First-principles data

Nitrogen substituting for oxygen in ordered Hf0.5Zr0.5O2 [Pc, #7] (polar orthorhombic phase, Hf and Zr in alternate (001) planes, charge +1, on the O site with 2 Hf at 2.04 to 2.13 Å and 1 Zr at 2.17 Å, atom: N with 1 O at 1.54 Å, 2 Hf at 2.15 to 2.20 Å and 2 Zr at 2.29 to 2.91 Å, part of the defect) was studied in r2SCAN, where its N Bader charge q (ground state) equals -0.98 e.
gaseous LaH2(NH2)⁻ (doublet, anion of: amidodihydridolanthanum) was studied in ωB97X-D3(BJ), where its energy of zero-point vibrations equals 0.824 eV, its harmonic wavenumber of the lowest-frequency vibration equals 124 cm-1 and its ω_max (harmonic) equals 3610 cm-1.
the reaction Ni(dmap)2* + H* → Ni(dmap)* + Hdmap* on Ni(111) (Hdmap: 1-dimethylamino-2-propanol, dmap: 1-dimethylamino-2-propoxide) was studied in harmonic transition-state theory on RPBE//rev-vdW-DF2 (remark: the saddle is only one stage's, and another may be higher; DFT didn't follow the whole path), where its 200 °C forward rate constant per site at unit coverages, log10(k/s⁻¹) equals 3.2, its 300 °C forward rate constant per site at unit coverages, log10(k/s⁻¹) equals 5.0, its 400 °C forward rate constant per site at unit coverages, log10(k/s⁻¹) equals 6.3 and its log10 kb (s⁻¹ per site, unit coverages) at 300 °C equals 3.4.
Zn on Si's site in 4H-SiC [P63mc] (4H polytype, charge -1, spin 1/2, on the hexagonal site of Si, about Cs symmetry, nucleus: Zn with 4 C at 2.00 to 2.17 Å, part of the defect, 2.17 Å from the atom with the most spin) was studied in r2SCAN on HSE06 geometries, where its ⁶⁷Zn quadrupolar coupling constant CQ equals 44.5 MHz and its integrated spin magnetization in the atom's Voronoi volume equals 0.077 electrons.